{"formula": "amorphous InGaZnO4 quenched at 3 K/ps", "case": "Zn atom (neighbours O at 2.01, 2.02, 2.36 and 2.50 Å; H at 1.53 Å; nearest metal Ga at 2.80 Å; 1.53 Å from the defect) at an O vacancy holding two H (charge 0; as two H on metals; the missing O was bonded to 2 In and 1 Ga; nearest metals Ga at 1.9 Å, In at 2.0 Å, In at 2.5 Å, Zn at 3.1 Å and Ga at 3.4 Å)", "xc": "HSE06 on r2SCAN geometries", "remark": "such values missed their lab check; a learned potential made the glass", "⁶⁷Zn quadrupole coupling C_Q (eQV_zz/h) [MHz]": -42.3, "EFG asymmetry parameter η": 0.49}